First-principles data

Zn in place of Ga at the interface of Pt(001) on GaAs(001), 1.56×10¹⁴ per cm² | HSE06 (remark: an idealized interface; the same calculation in r2SCAN failed its lab check on Si and Ge) | electron barrier height: 1.21 eV | p-type Schottky barrier height: 0.14 eV
amorphous Ga₂O₃ in contact with GaN | r²SCAN with hybrid band edges (remark: a learned potential made the glass; this method failed a lab check: barrier for electrons) | electron barrier height: 0.447 eV [experimental value: the interface of GaN with Ga2O3: conduction band offset 0.3 eV (Ga2O3's edge is the higher, electron-beam evaporated Ga2O3, XPS)]
Ge₂Sb₂Te₅(0001) (P3̄m1) covered by Na(110) (Im3̄m) | r²SCAN+rVV10 with HSE06 band edges (remark: this method failed a lab check: a barrier's change between two metals on one substrate) | n-type Schottky barrier: -0.28 eV | p-type Schottky barrier: 0.61 eV
Zr₂Si on a SiGe(100) substrate | r²SCAN with HSE06 band edges | n-type Schottky barrier: 0.50 eV | p-type Schottky barrier: 0.54 eV
Fe(110) in contact with Si₃N₄(0001) (α-silicon nitride type) | r²SCAN+rVV10 with HSE06 band edges | n-type Schottky barrier: 3.61 eV
Dy₂O₂Te(103) (I4/mmm) covered by Ti₂AlN(0001) (P6₃/mmc) | r²SCAN+rVV10 with HSE06 band edges (remark: this method failed a lab check: a barrier's change between two metals on one substrate; 4f levels left out) | n-type Schottky barrier: 0.00 eV | p-type Schottky barrier: 1.66 eV
Pd in place of Ni at the interface of NiSi0.5Ge0.5(010) on Si0.5Ge0.5(001), 1.62×10¹⁴ per cm² | HSE06 (remark: an idealized interface; the same calculation in r2SCAN failed its lab check) | electron barrier height: 0.72 eV | p-type Schottky barrier height: 0.20 eV
Bi(0001) in contact with wurtzite-structured AlN(101̄0) | r²SCAN+rVV10 with HSE06 band edges | n-type Schottky barrier: 3.24 eV
Pm-3m Ti3InN(111) on Fd-3m Si(111) | r²SCAN+rVV10 with HSE06 band edges (remark: this method failed a lab check: a barrier's change between two metals on one substrate) | n-type Schottky barrier: 0.51 eV | p-type Schottky barrier: 0.61 eV
Ni(111) contact to 1L InSe | r²SCAN+rVV10 with HSE06 band edges (remark: this method failed a lab check: a barrier's change between two contacts, against spectra) | n-type Schottky barrier: 0.385 eV | p-type Schottky barrier: 2.027 eV
monolayer SnO on Pt(110) | r²SCAN+rVV10 with HSE06 band edges (remark: the sheet didn't stay whole; this method failed a lab check: a barrier's change between two contacts, against spectra) | n-type Schottky barrier: 2.568 eV | p-type Schottky barrier: 1.42 eV
HfGa3 on AlGaN2(0001) | r²SCAN with HSE06 band edges (remark: this method failed its lab check) | n-type Schottky barrier: 1.16 eV | p-type Schottky barrier: 3.03 eV
graphite contact to 1L WSi₂N₄ | r²SCAN+rVV10 with HSE06 band edges (remark: this method failed a lab check: a barrier's change between two contacts, against spectra) | n-type Schottky barrier: 1.597 eV | p-type Schottky barrier: 1.097 eV
PtAl₂ on an α-Ga₂O₃(0001) substrate | r²SCAN with HSE06 band edges (remark: this method failed its lab check) | n-type Schottky barrier: 0.13 eV | p-type Schottky barrier: 4.50 eV
ReSi on Si(001), with segregated Al | r²SCAN with HSE06 band edges (remark: this method failed its lab check) | n-type Schottky barrier: 0.63 eV | p-type Schottky barrier: 0.49 eV
NbAl₃ on a ZnO(101̄0) substrate | r²SCAN with HSE06 band edges (remark: this method failed its lab check) | n-type Schottky barrier: -0.45 eV | p-type Schottky barrier: 2.95 eV
Ti₂Pd on a ZnO(0001) substrate | r²SCAN with HSE06 band edges (remark: this method failed its lab check) | n-type Schottky barrier: -0.58 eV | p-type Schottky barrier: 3.08 eV
Tl₂BeF₄(001) (Pnma) covered by Pd(110) (Fm3̄m) | r²SCAN+rVV10 with HSE06 band edges (remark: this method failed a lab check: a barrier's change between two metals on one substrate) | n-type Schottky barrier: 2.75 eV | p-type Schottky barrier: 2.32 eV
CaSi on a Si(110) substrate, with Ga segregated at the interface | r²SCAN with HSE06 band edges (remark: this method failed its lab check) | n-type Schottky barrier: 0.84 eV | p-type Schottky barrier: 0.27 eV
V₂H on an AlGaAs₂(110) substrate | r²SCAN with HSE06 band edges (remark: this method failed its lab check) | n-type Schottky barrier: 0.67 eV | p-type Schottky barrier: 1.07 eV
Fd-3m YRh2(100) on I-42d SiO2(100) | r²SCAN+rVV10 with HSE06 band edges (remark: this method failed a lab check: a barrier's change between two metals on one substrate) | n-type Schottky barrier: 1.94 eV | p-type Schottky barrier: 5.88 eV
Nb₃Ge on an α-Ga₂O₃(112̄0) substrate | r²SCAN with HSE06 band edges (remark: this method failed its lab check) | n-type Schottky barrier: 0.44 eV | p-type Schottky barrier: 4.18 eV
ScIn₃ on a GaN(0001̄) substrate | r²SCAN with HSE06 band edges (remark: this method failed its lab check) | n-type Schottky barrier: 1.19 eV | p-type Schottky barrier: 1.96 eV
amorphous SiₓSn₁₋ₓO₂ (x = 0.7) in contact with GaN | r²SCAN with hybrid band edges (remark: a learned potential made the glass; this method failed a lab check: barrier for electrons) | electron barrier height: 1.049 eV
Re(0001) in contact with In₂O₃(110) (bixbyite type) | r²SCAN+rVV10 with HSE06 band edges | n-type Schottky barrier: -0.21 eV
Cu(111) in contact with scheelite-structured LiYF₄(112) | r²SCAN+rVV10 with HSE06 band edges | n-type Schottky barrier: 4.21 eV
Ga₂O₃(100) (C2/m) covered by CuAl₂(101) (I4/mcm) | r²SCAN+rVV10 with HSE06 band edges (remark: this method failed a lab check: a barrier's change between two metals on one substrate) | n-type Schottky barrier: -0.11 eV | p-type Schottky barrier: 4.28 eV
Tb on a SiGe(110) substrate | r²SCAN with HSE06 band edges (remark: 4f levels left out) | n-type Schottky barrier: 0.55 eV | p-type Schottky barrier: 0.49 eV
V₃Sb on a Ga₂AsSb(001) substrate | r²SCAN with HSE06 band edges (remark: this method failed its lab check) | n-type Schottky barrier: 0.19 eV | p-type Schottky barrier: 0.22 eV
YRh₂ on an α-Ga₂O₃(0001) substrate | r²SCAN with HSE06 band edges (remark: this method failed its lab check) | n-type Schottky barrier: 0.36 eV | p-type Schottky barrier: 4.26 eV
P21/m MoTe2(001) on R3m GeTe(11-20) | r²SCAN+rVV10 with HSE06 band edges (remark: this method failed a lab check: a barrier's change between two metals on one substrate) | n-type Schottky barrier: 0.65 eV
Pt(001) in contact with fluorite-structured CdF₂(110) | r²SCAN+rVV10 with HSE06 band edges | n-type Schottky barrier: 1.65 eV